{"compound": "Zr2Pt2GaSb", "space_group": "I-42d", "system": "(110) surface, 4.4 Å film", "method": "DFT-PBEsol", "work function [eV]": 3.97}
{"compound": "ScPd", "space_group": "Cmcm, #63", "system": "(010) face, 9.8 Å thick", "method": "HSEsol", "work function [eV]": 3.43}
{"compound": "Sr2MgNiIn6", "space_group": "P-3m1", "system": "(10-10) surface, 6.0 Å film", "method": "BEEF-vdW", "work function [eV]": 3.59}
{"compound": "CsCl-type NpAs", "system": "(110) face, 12.1 Å thick", "method": "MS-PBEl", "work function [eV]": 3.63}
{"compound": "CaZnGe", "space_group": "P6₃/mmc, #194", "system": "(112̄0) face, 4.2 Å thick", "method": "DFT-PBEsol", "work function [eV]": 3.37}
{"compound": "NiZnAs", "space_group": "P4/nmm", "system": "(001) surface, 22.1 Å film", "method": "OFR2", "work function [eV]": 4.49}
{"compound": "Ni₅In", "space_group": "Cmmm, #65", "system": "(100) face, 7.3 Å thick", "method": "DFT-HSE06", "remark": "doubtful", "work function [eV]": 4.42}
{"compound": "Rh₂Ni", "space_group": "Pmmn, #59", "system": "(001) face, 15.5 Å thick", "method": "DFT-PBEsol", "work function [eV]": 4.86}
{"compound": "ScAl2", "space_group": "P6/mmm", "system": "(11-20) surface, 11.1 Å film", "method": "WC", "work function [eV]": 4.28}
{"compound": "Y₃Zn₂Al₃", "space_group": "Cmcm, #63", "system": "(110) face, 8.1 Å thick", "method": "DFT-PBEsol", "work function [eV]": 3.34}
{"compound": "Pt8Al", "system": "(100) film, about 8 Å thick ({110} on the underlying cubic axes)", "method": "DFT-PBEsol", "work function [eV]": 5.31}
{"compound": "ZrNi2Si", "system": "(10-10) film, about 10 Å thick (on the ordered crystal's own axes)", "method": "DFT-HSE06", "work function [eV]": 3.49}
{"compound": "TiFe₂Rh", "system": "(110) surface slab, approximately 8 Å thick, with Co on the outermost Fe sites", "method": "DFT-PBEsol", "work function [eV]": 4.48}
{"compound": "Ir₄Cu", "space_group": "I4/m, #87", "system": "(101) face, 6.4 Å thick", "method": "DFT-PBEsol", "work function [eV]": 5.00}
{"compound": "Rh₂Pt₅", "space_group": "C2/m, #12", "system": "(001) face, 12.2 Å thick", "method": "DFT-PBEsol", "work function [eV]": 5.37}
{"compound": "SnGe₂Te₃", "space_group": "P3m1, #156", "system": "two-dimensional (2D) nanosheet, 2L", "method": "r2SCAN+rVV10", "remark": "doubtful", "work function [eV]": 3.76}
{"compound": "Mn3Ge", "space_group": "P63/mmc", "system": "(10-11) surface, 6.0 Å film", "method": "DFT-PBEsol", "remark": "doubtful", "work function [eV]": 4.05}
{"compound": "YFe₂GeP", "space_group": "I4mm, #107", "system": "(100) face, 7.7 Å thick", "method": "DFT (LDA)", "remark": "doubtful", "work function [eV]": 4.51}
{"compound": "Ru₃NiAl₆", "space_group": "Amm2, #38", "system": "(010) face, 4.3 Å thick", "method": "DFT (LDA)", "remark": "doubtful: the smearing may have much effect on the result", "work function [eV]": 4.75}
{"compound": "YIrBi", "space_group": "P-62m", "system": "(10-10) surface, 19.7 Å film", "method": "DFT-HSE06", "work function [eV]": 3.18}
{"compound": "La₆In₂N", "space_group": "Fm3̄m, #225", "system": "(111) face, 11.6 Å thick", "method": "DFT (LDA)", "work function [eV]": 3.25}
{"compound": "TaMo₁₀", "space_group": "C2/m, #12", "system": "(110) face, 4.1 Å thick", "method": "rev-vdW-DF2", "work function [eV]": 3.70}
{"compound": "Zr₂VS₄Te₂", "system": "Bi at the Te position (next to 2 V and 1 Zr) in a sheet, site fraction 1/6", "method": "DFT-r2SCAN", "remark": "doubtful", "work function [eV]": 5.60}
{"compound": "Au4Cu2Zn3", "system": "(001) film, about 12 Å thick (on the ordered crystal's own axes), with Pd for the outermost Au", "method": "DFT-PBEsol", "work function [eV]": 4.68}
{"compound": "PdCu8", "space_group": "I4/mmm", "system": "(100) surface, 11.5 Å film", "method": "DFT-r2SCAN", "work function [eV]": 4.47}
{"compound": "La₃Pd₂CuIn₃", "space_group": "P6̄2m, #189", "system": "(101̄0) face, 13.2 Å thick", "method": "DFT-PBEsol", "work function [eV]": 2.81}
{"compound": "MgCu₄P₂", "space_group": "P4₂/mnm, #136", "system": "(001) face, 9.3 Å thick", "method": "DFT-PBEsol", "work function [eV]": 4.83}
{"compound": "HgAs₂", "space_group": "P3̄m1, #164", "system": "(101̄1) face, 13.9 Å thick", "method": "DFT (LDA)", "work function [eV]": 4.79}
{"compound": "SrMnRhGe₂", "space_group": "I4̄m2, #119", "system": "(100) face, 6.2 Å thick", "method": "DFT-r2SCAN", "work function [eV]": 3.68}
{"compound": "Sc2ZrZn", "system": "(110) film, about 9 Å thick (on the ordered crystal's own axes), with Y for the outermost Sc", "method": "DFT-HSE06", "work function [eV]": 3.38}
{"compound": "ZrPd₂Al₅", "system": "(100) surface slab, thickness t ≈ 10 Å (ordered-cell indices), Ga substitution at the outermost Al sites", "method": "DFT-PBEsol", "work function [eV]": 4.52}
{"compound": "HfNiGe", "space_group": "Pnma, #62", "system": "(010) face, 3.8 Å thick", "method": "DFT (LDA)", "work function [eV]": 4.64}